Task: estimate the PBEsol result for a 2D sheet of Cs2S.
Answer: CBM depth below vacuum 0.90 eV

Task: estimate the LDA result for a 2D sheet of Bi3SbTe6.
Answer: CBM depth below vacuum 4.77 eV